Simulation summary

With optB86b-vdW, we obtain for AgTi₂ (space group I4/mmm, no. 139) a near-Fermi-level density of states (DOS, window half-width ≈ 0.4 eV) of 0.857 states/eV per atom.
With PBEsol, we obtain for NiRu₃Mo₂ (space group Cm, no. 8) a near-Fermi-level density of states (DOS, window half-width ≈ 0.4 eV) of 1.004 states/eV per atom.
Calculations on the point defect Cu_Zn (site 2 of 2) in Ta₂Zn₃O₈ (space group C2/c, no. 15) (1/6 substitution) with HSE06 yield a theoretical occupied-unoccupied gap of 3.396 eV, a total magnetic moment per cell of 1 Bohr magnetons and a largest local magnetic moment (spin contribution) of 0.786 Bohr magnetons.
With r2SCAN, we obtain for the (101) surface plane of Ga₄V₂Er (space group I4/mmm, no. 139) (4.0 Å thin film) a near-Fermi-level density of states (DOS, window half-width ≈ 0.2 eV) of 0.659 states/eV per atom, a spin polarization ratio near the Fermi energy of -9.20 % and a largest local magnetic moment (spin contribution) of 2.963 Bohr magnetons.
With r2SCAN, we obtain for Mn substituting for Pd in Pd2NiTe4 (space group C2/m) (1 in 8) a ΔE_sub of -0.09 eV.
With r2SCAN+D3(BJ), we obtain for the (001) surface of CaNbO3 (space group Pnma) (8.2 Å film) a WF of 2.68 eV.
Calculations on the neutral point defect V_Br in Ca₂BaBr₆ (space group P3̄1m, no. 162) (periodic cell with 27 atoms) with TM yield a total magnetic moment per cell of 1 Bohr magnetons and a largest local magnetic moment (spin contribution) of 0.043 Bohr magnetons.
With SevenNet-l3i5 (machine-learned potential), we obtain for CuMgCa (space group P6̄2m, no. 189) (remark: without LO-TO splitting) a highest optical phonon frequency at Γ of 215 cm^-1.
With HISS, we obtain for the (100) surface of La2Se3 (space group P21/m) (8.2 Å film) a conduction band minimum below the vacuum level of 3.57 eV.
Calculations on the (010) surface plane of TiSnAg₂S₄ (space group Pmn2₁, no. 31) (13.1 Å thin film) with r2SCAN+D3(BJ) yield an IP of 5.75 eV.
Calculations on the point defect Ge_Ga in GaAu₂Mn (space group Fm3̄m, no. 225) (1/8 substitution) with r2SCAN+rVV10 yield a near-Fermi-level density of states (DOS, window half-width ≈ 0.4 eV) of 0.336 states/eV per atom, a spin polarization ratio near the Fermi energy of -21.84 % and a largest local magnetic moment (spin contribution) of 4.244 Bohr magnetons.
With r2SCAN, we obtain for the (110) surface plane of elpasolite CrNaK₂F₆ (8.8 Å thin film) a surface energy γ of 0.55 J/m^2.
With BEEF-vdW, we obtain for an isolated sheet of VWS₄ (space group Pmma, no. 51) (layer count 2) a near-Fermi-level density of states (DOS, window half-width ≈ 0.2 eV) of 0.520 states/eV per atom.
With SevenNet-l3i5 (machine-learned potential), we obtain for AgYLaCa (space group P4mm, no. 99) a V/N of 31.3 Å^3/atom.
With rVV10, we obtain for ScBr₂I (space group C2/m, no. 12) a formation energy per atom of -1.89 eV/atom.
Calculations on Ti3VB4 (space group Cm) with PBEsol (remark: doubtful: it relaxed to a cell whose proportions differ from the given one's by over 8%) yield a formation energy per atom of -0.88 eV/atom.
Calculations on the point defect Hg_In in CrInO₂ (space group R3̄m, no. 166) (1/7 substitution) with PBEsol+DMFT yield a maximum long-time d-shell magnetic moment in the paramagnetic phase of 2.908 Bohr magnetons and an instantaneous d-shell moment (maximum over sites) of 3.058 Bohr magnetons.
With r2SCAN, we obtain for the point defect Bi_Sn in a sheet of SnGeSe₄ (1/4 substitution) (remark: doubtful) a ΔE_sub of 0.93 eV.
Calculations on the (110) surface plane of AlMo₄Nb₅ (space group P4/mmm, no. 123) (4.6 Å thin film) with HSE06 yield a near-Fermi-level density of states (DOS, window half-width ≈ 0.2 eV) of 0.854 states/eV per atom.
Calculations on Ga₅Al₃Ca₂ (space group C222, no. 21) with optB88-vdW yield a theoretical band gap of 0.00 eV.
Calculations on Pd₄Nb (space group I4/m, no. 87) with r2SCAN yield a V/N of 15.2 Å^3/atom.
With r2SCAN, we obtain for the point defect Ge_As in Cd₃AsI₃ (space group Pm, no. 6) (1/4 substitution) (remark: doubtful: the k-points may have missed a band edge, or a crossing of bands) a theoretical occupied-unoccupied gap of 0.105 eV.
With N12, we obtain for a neutral N vacancy (7-fold site) in Zr2TiNbN4 (space group P-6m2) (72-atom cell) a near-Fermi-level density of states (DOS, window half-width ≈ 0.4 eV) of 0.379 states/eV per atom.
Calculations on the neutral point defect Bᵢ in MnLaSiN (space group P4/nmm, no. 129) (pure-element reservoirs, 32-atom supercell) with LDA (remark: doubtful: it includes the strain energy of another functional's geometry) yield a formation energy of -0.43 eV.
With AM05+SOC, we obtain for Mg2Si (space group Fm-3m) a theoretical occupied-unoccupied gap of 0.098 eV.
With PBEsol, we obtain for ZnCoZr (space group P6̄2m, no. 189) a near-Fermi-level density of states (DOS, window half-width ≈ 0.4 eV) of 0.852 states/eV per atom, an arithmetic mean of the Voigt and Reuss shear moduli of 39.90 GPa, a Hill Young's modulus EH of 110.1 GPa, a stiffness matrix element C11 of 195.0 GPa, a stiffness matrix element C12 of 131.2 GPa and a stiffness matrix element C13 of 140.0 GPa.
Calculations on the point defect B_C (next to 3 Hf and 3 Ta) in Ta₂HfV₂C₅ (space group R3m, no. 160) (1/20 substitution) with PET-MAD-S 1.6 (machine-learned potential) yield a ΔE_sub of 0.70 eV.
With r2SCAN, we obtain for ZnRu₅NiHf (space group Amm2, no. 38) an aggregate shear-wave velocity VS of 2.419 km/s and a Debye temperature from elastic wave velocities of 336.2 K.
With PBEsol, we obtain for the neutral point defect V_Ir in Ga₅IrZr (space group P4/mmm, no. 123) (periodic cell with 28 atoms) a near-Fermi-level density of states (DOS, window half-width ≈ 0.4 eV) of 0.368 states/eV per atom.
Calculations on the (110) surface plane of Au₂InSb (space group P4/mmm, no. 123) (5.6 Å thin film) with PBEsol yield a surface energy γ of 0.50 J/m^2.
With PBEsol, we obtain for PtTiBa (space group P4/nmm, no. 129) a near-Fermi-level density of states (DOS, window half-width ≈ 0.4 eV) of 1.081 states/eV per atom.
Calculations on Mg substituting for Li (site 3 of 4) in Li4CuCl5 (space group R3m) (1 in 16) with r2SCAN yield a unit-cell edge length a of 3.901 Å, a cell length c of 46.93 Å, a mean dopant-site bond length (CN = 4) of 2.450 Å and a relative change in mean atomic volume of 2.582 %.